First-principles data

Compound  Space group  Functional  E_form [eV per atom]
LiNi2CrO4  Cmmm  r²SCAN+U  -1.82
Ta2HfGaN2  P63/mmc  r2SCAN meta-GGA  -1.08